Computed values

Q: What does HSE06 at r2SCAN's lattice give for the calcium–silicon complex (Ca_Al–Si_Al) in wurtzite AlN (space group P6_3mc, hexagonal) (charge 0, C1 symmetry)?
A: The mean separation of the defect's silicon atom from 2 neighbouring nitrogen atoms is 1.741 Å.